First-principles data

amorphous form of InGaZnO4, O atom (bonded to 1 In, 1 Ga and 2 Zn; 2.68 Å from the defect) at interstitial H (charge +1; as a hydroxyl; nearest metals Ga at 2.3 Å, Zn at 2.6 Å, In at 2.8 Å, In at 2.9 Å and In at 3.0 Å); LAK on r2SCAN geometries (remark: such values missed their lab check; a learned potential made the glass; includes a lasting rearrangement of the glass); C_Q(¹⁷O): 3.12 MHz
a-InZnO (In:Zn = 5:1), O atom (bonded to 3 In and 1 Zn at 1.99 to 2.28 Å), defect-free, quenched sample 2; LAK on r2SCAN geometries (remark: such values missed their lab check; a learned potential made the glass); C_Q(¹⁷O): -2.08 MHz
amorphous In-Ga-Zn oxide (In:Ga:Zn = 2:1:2), O atom (bonded to 1 In, 1 Ga and 2 Zn; 3.98 Å from the defect) at interstitial H (charge -1; as H on metal; nearest metals In at 1.8 Å, In at 2.0 Å, In at 3.0 Å, Ga at 3.0 Å and Zn at 3.2 Å); r²SCAN (remark: such values missed their lab check; a learned potential made the glass; usually not the lowest form at this charge); C_Q(¹⁷O): 3.43 MHz; quadrupolar asymmetry: 0.62
amorphous In-Zn oxide (In:Zn = 1:1), O atom (neighbours Zn at 2.06 Å (which has 4 O), Zn at 2.07 Å (5 O), In at 2.07 Å (5 O), In at 2.19 Å (5 O); 2.52 Å from the defect) at an O vacancy (charge +2; the missing O was bonded to 3 In and 1 Zn; nearest metals Zn at 2.1 Å, In at 2.4 Å, In at 2.6 Å, In at 2.7 Å and Zn at 2.8 Å); LAK on r2SCAN geometries (remark: such values missed their lab check; a learned potential made the glass); C_Q(¹⁷O): 2.15 MHz; quadrupolar asymmetry: 0.87
a-InGaZnO (In:Ga:Zn = 2:2:1), O atom (bonded to 1 In, 1 Ga and 1 Zn at 1.86 to 2.09 Å), defect-free, quenched sample 2; LAK on r2SCAN geometries (remark: such values missed their lab check; a learned potential made the glass; the sign means little, as η is near 1); C_Q(¹⁷O): -3.32 MHz
a-InGaZnO (In:Ga:Zn = 4:2:3), O atom (bonded to 2 In and 2 Zn; 3.39 Å from the defect) at an O vacancy holding one H (charge +1; as H on metal; the missing O was bonded to 3 In and 1 Zn; nearest metals In at 1.9 Å, Zn at 2.0 Å, In at 2.5 Å, In at 3.1 Å and Zn at 3.5 Å); r²SCAN (remark: such values missed their lab check; a learned potential made the glass); C_Q(¹⁷O): -2.13 MHz; quadrupolar asymmetry: 0.37
a-InGaZnO (In:Ga:Zn = 1:3:2), O atom (bonded to 2 Ga and 1 Zn; to 1 In, 1 Ga and 1 Zn without the defect; 2.31 Å from the defect) at interstitial H (charge -1; as H on metal; nearest metals In at 1.7 Å, Zn at 1.9 Å, Ga at 2.3 Å, Ga at 2.9 Å and In at 3.3 Å); HSE06 on r2SCAN geometries (remark: such values missed their lab check; a learned potential made the glass; usually not the lowest form at this charge); C_Q(¹⁷O): 3.54 MHz
a-InGaZnO (In:Ga:Zn = 2:3:1), O atom (bonded to 1 In and 2 Ga; 3.31 Å from the defect) at interstitial H (charge -1; as a hydroxyl; nearest metals Ga at 2.5 Å, Ga at 2.7 Å, In at 2.8 Å, In at 3.0 Å and Ga at 3.2 Å); r²SCAN (remark: such values missed their lab check; a learned potential made the glass; it may ionize in a larger cell; metals trap two of the electrons, and in HSE06 such forms are almost never as stable as charge +1); C_Q(¹⁷O): 5.91 MHz; quadrupolar asymmetry: 0.83
a-InGaZnO (In:Ga:Zn = 10:1:1), O atom (bonded to 2 In and 1 Ga at 1.79 to 2.12 Å), defect-free, quenched sample 1; LAK on r2SCAN geometries (remark: such values missed their lab check; a learned potential made the glass); C_Q(¹⁷O): 4.65 MHz
amorphous In-Ga-Zn oxide (In:Ga:Zn = 4:1:1), O atom (bonded to 3 In and 1 Zn; 3.18 Å from the defect) at interstitial H (charge -1; as a hydroxyl; nearest metals Zn at 2.5 Å, In at 2.8 Å, In at 2.8 Å, Ga at 3.0 Å and Ga at 3.1 Å); LAK on r2SCAN geometries (remark: such values missed their lab check; a learned potential made the glass; it may ionize in a larger cell; metals trap two of the electrons, and in HSE06 such forms are almost never as stable as charge +1); C_Q(¹⁷O): -1.79 MHz
a-InGaZnO (In:Ga:Zn = 1:3:6), O atom (bonded to 1 Ga and 2 Zn; 3.81 Å from the defect) at interstitial H (charge +1; as a hydroxyl; nearest metals Ga at 2.4 Å, Zn at 2.6 Å, Zn at 2.7 Å, Zn at 2.8 Å and Ga at 3.2 Å); r²SCAN (remark: such values missed their lab check; a learned potential made the glass); C_Q(¹⁷O): 2.45 MHz; quadrupolar asymmetry: 0.77
a-InGaZnO (In:Ga:Zn = 5:1:6), O atom (bonded to 2 In and 1 Zn; 3.80 Å from the defect) at an O vacancy (charge +2; the missing O was bonded to 2 In and 2 Zn; nearest metals Zn at 2.3 Å, In at 2.4 Å, Zn at 2.5 Å, In at 2.6 Å and Zn at 3.0 Å); LAK on r2SCAN geometries (remark: such values missed their lab check; a learned potential made the glass); C_Q(¹⁷O): -2.53 MHz
a-InGaZnO (In:Ga:Zn = 1:1:2), O atom (bonded to 1 In, 1 Ga and 1 Zn; 3.68 Å from the defect) at interstitial H (charge +1; as a hydroxyl; nearest metals Zn at 2.2 Å, Zn at 2.4 Å, Zn at 2.5 Å, Ga at 2.5 Å and In at 2.7 Å); HSE06 on r2SCAN geometries (remark: such values missed their lab check; a learned potential made the glass); C_Q(¹⁷O): 5.23 MHz
amorphous form of Ga2O3, O atom (bonded to 4 Ga at 1.87 to 2.24 Å), defect-free, quenched sample 2; HSE06 on r2SCAN geometries (remark: such values missed their lab check; a learned potential made the glass); C_Q(¹⁷O): 3.04 MHz
a-InGaZnO (In:Ga:Zn = 2:1:3), O atom (bonded to 1 In and 3 Zn at 1.91 to 2.34 Å), defect-free, quenched sample 1; r²SCAN (remark: such values missed their lab check; a learned potential made the glass); C_Q(¹⁷O): -2.39 MHz; quadrupolar asymmetry: 0.69
a-InGaZnO (In:Ga:Zn = 3:1:1), O atom (bonded to 2 In and 1 Ga; 2.52 Å from the defect) at an O vacancy holding one H (charge -1; as H on metal; the missing O was bonded to 2 In and 1 Zn; nearest metals Ga at 1.1 Å, Zn at 1.8 Å, Zn at 2.0 Å, In at 3.3 Å and Zn at 3.4 Å); r²SCAN (remark: such values missed their lab check; a learned potential made the glass; it may ionize in a larger cell; metals trap two of the electrons, and in HSE06 such forms are almost never as stable as charge +1); C_Q(¹⁷O): 5.24 MHz; quadrupolar asymmetry: 0.62
a-InGaZnO (In:Ga:Zn = 1:1:4), O atom (bonded to 1 In, 1 Ga and 2 Zn; 3.23 Å from the defect) at an O vacancy holding two H (charge +2; as one H on metal and a hydroxyl; the missing O was bonded to 1 Ga and 2 Zn; nearest metals Ga at 1.8 Å, Zn at 1.9 Å, Zn at 2.9 Å, Ga at 3.3 Å and Zn at 3.4 Å); LAK on r2SCAN geometries (remark: such values missed their lab check; a learned potential made the glass); C_Q(¹⁷O): -2.78 MHz
a-InGaO (In:Ga = 2:1), O atom (bonded to 2 In and 1 Ga at 1.82 to 2.10 Å), defect-free, quenched sample 1; LAK on r2SCAN geometries (remark: such values missed their lab check; a learned potential made the glass); C_Q(¹⁷O): 3.68 MHz
amorphous In-Ga-Zn oxide (In:Ga:Zn = 1:2:1), O atom (bonded to 2 Ga and 1 Zn; 3.60 Å from the defect) at an O vacancy (charge +2; the missing O was bonded to 2 In and 1 Ga; nearest metals Ga at 2.0 Å, In at 2.0 Å, In at 2.9 Å, In at 3.4 Å and Ga at 3.5 Å); LAK on r2SCAN geometries (remark: such values missed their lab check; a learned potential made the glass; includes a lasting rearrangement of the glass; the sign means little, as η is near 1); C_Q(¹⁷O): 4.85 MHz
a-InGaZnO (In:Ga:Zn = 3:1:2), O atom (bonded to 3 In and 1 Zn; 2.88 Å from the defect) at an O vacancy holding two H (charge 0; as two H on metals; the missing O was bonded to 4 In; nearest metals In at 1.9 Å, In at 2.2 Å, In at 2.4 Å, In at 2.4 Å and Ga at 3.4 Å); HSE06 on r2SCAN geometries (remark: such values missed their lab check; a learned potential made the glass); C_Q(¹⁷O): -1.86 MHz
a-GaZnO (Ga:Zn = 2:1), O atom (bonded to 3 Ga and 1 Zn; 2.40 Å from the defect) at an O vacancy holding one H (charge -1; as H on metal; the missing O was bonded to 2 Ga and 2 Zn; nearest metals Ga at 1.1 Å, Ga at 1.7 Å, Zn at 2.5 Å, Ga at 3.2 Å and Zn at 3.4 Å); r²SCAN (remark: such values missed their lab check; a learned potential made the glass; metals trap two of the electrons, and in HSE06 such forms are almost never as stable as charge +1; includes a lasting rearrangement of the glass); C_Q(¹⁷O): 2.52 MHz; quadrupolar asymmetry: 0.58
a-InZnO (In:Zn = 1:2), O atom (bonded to 2 In and 2 Zn; 3.03 Å from the defect) at interstitial H (charge -1; as a hydroxyl; nearest metals Zn at 2.5 Å, Zn at 2.5 Å, In at 2.5 Å, Zn at 2.6 Å and Zn at 2.8 Å); r²SCAN (remark: such values missed their lab check; a learned potential made the glass; metals trap two of the electrons, and in HSE06 such forms are almost never as stable as charge +1); C_Q(¹⁷O): 2.53 MHz; quadrupolar asymmetry: 0.68
a-InGaO (In:Ga = 1:1), O atom (bonded to 1 In and 2 Ga; 3.23 Å from the defect) at an O vacancy (charge 0; the missing O was bonded to 2 In and 1 Ga; nearest metals In at 1.8 Å, In at 2.3 Å, Ga at 3.0 Å, Ga at 3.1 Å and Ga at 3.3 Å); r²SCAN (remark: such values missed their lab check; a learned potential made the glass; the sign means little, as η is near 1); C_Q(¹⁷O): 4.64 MHz; quadrupolar asymmetry: 0.93
a-InZnO (In:Zn = 1:3), O atom (bonded to 4 Zn; 3.57 Å from the defect) at an O vacancy (charge +2; the missing O was bonded to 4 Zn; nearest metals Zn at 2.4 Å, Zn at 2.5 Å, Zn at 2.6 Å, Zn at 2.6 Å and Zn at 3.3 Å); HSE06 on r2SCAN geometries (remark: such values missed their lab check; a learned potential made the glass; includes a lasting rearrangement of the glass); C_Q(¹⁷O): -1.95 MHz